Simulation summary

tetragonal CsKH2Cl4 (I422) by OFR2 -> hole conductivity effective mass (directional harmonic mean) 1.344 m_e
delafossite InAgO2 (R-3m) by SCAN -> hole conductivity effective mass (directional harmonic mean) 1.267 m_e
trigonal Mg3Se2Te (P3m1) by r²SCAN -> hole conductivity effective mass (directional harmonic mean) 0.518 m_e
CH7Ga3O (P-1) by HSE06+D3(BJ) (remark: doubtful) -> hole conductivity effective mass (directional harmonic mean) 0.971 m_e
rhombohedral SrZnO2 (R-3m), biaxially strained by -1% in the (10-10) plane by r²SCAN -> hole conductivity effective mass (directional harmonic mean) 1.386 m_e, strain energy 1.683 meV/atom, mean in-plane normal stress in the tension-positive convention -1.363 GPa
orthorhombic LaTaO4 (Pbca), biaxially strained by -2.4% in the (001) plane by r2SCAN+SOC -> hole conductivity effective mass (directional harmonic mean) 1.035 m_e, strain energy 17.29 meV/atom, mean in-plane normal stress in the tension-positive convention -8.327 GPa
monoclinic Sr2TeSeV4O16 (C2/m) by r²SCAN (remark: doubtful) -> hole conductivity effective mass (directional harmonic mean) 2.513 m_e
orthorhombic Na2TlInBr4 (Imma) by GGA-PBEsol (remark: doubtful) -> hole conductivity effective mass (directional harmonic mean) 1.754 m_e
NaGaGeO4 (I-4) by GGA-PBEsol -> hole conductivity effective mass (directional harmonic mean) 2.667 m_e, Voigt–Reuss–Hill shear modulus 22.42 GPa, polycrystalline Young's modulus (Hill) 58.05 GPa, single-crystal elastic constant C11 90.89 GPa, single-crystal elastic constant C12 32.89 GPa
chalcopyrite MgGeAs2, under an applied pressure of 1 GPa by AK13 -> hole conductivity effective mass (directional harmonic mean) 0.313 m_e
NaB6C (Amm2), +1% biaxial strain in the (001) plane by GGA-PBEsol (remark: doubtful) -> hole conductivity effective mass (directional harmonic mean) 0.609 m_e
tetragonal Na2LaReN4 (I-4) by r²SCAN -> hole conductivity effective mass (directional harmonic mean) 2.444 m_e
tetragonal ordered Cs1.5Na0.5S (P-4m2) by HLE16 -> hole conductivity effective mass (directional harmonic mean) 3.466 m_e
orthorhombic Ta2O5 (Pbam), +2% strain applied along the [100] axis by mBJ (remark: doubtful) -> hole conductivity effective mass (directional harmonic mean) 5.657 m_e
monoclinic C4H8Cl2N8Zn (P21/c), under an applied pressure of 3 GPa by r2SCAN+D3(BJ) -> hole conductivity effective mass (directional harmonic mean) 5.981 m_e
rhombohedral MgLa2HfO6 (R-3) by TM -> hole conductivity effective mass (directional harmonic mean) 1.077 m_e
monoclinic Pb3SSe2 (C2/c) by r²SCAN (remark: doubtful) -> hole conductivity effective mass (directional harmonic mean) 0.142 m_e
monoclinic K4NaLiB2P4 (Cm), under an applied pressure of 1 GPa by r²SCAN -> hole conductivity effective mass (directional harmonic mean) 1.139 m_e, median ħω of optical transitions 4.639 eV
CaCd3Se2Te2 (P3m1) by WC -> hole conductivity effective mass (directional harmonic mean) 0.393 m_e
Ga3Al3P4As2 (P3m1) by r2SCAN+rVV10 -> hole conductivity effective mass (directional harmonic mean) 0.277 m_e
orthorhombic Ca3PSb (Pmmn) by PBEsol+D3(BJ) -> hole conductivity effective mass (directional harmonic mean) 0.422 m_e, median ħω of optical transitions 2.960 eV
rhombohedral SbCr2AlO6 (R3) by r²SCAN (remark: doubtful) -> hole conductivity effective mass (directional harmonic mean) 2.034 m_e
orthorhombic SiH3Br (Cmc21) by r2SCAN+D3(BJ) (remark: doubtful) -> hole conductivity effective mass (directional harmonic mean) 1.414 m_e
cubic Pb3WO6 (Fm-3m) by mBJ -> hole conductivity effective mass (directional harmonic mean) 0.327 m_e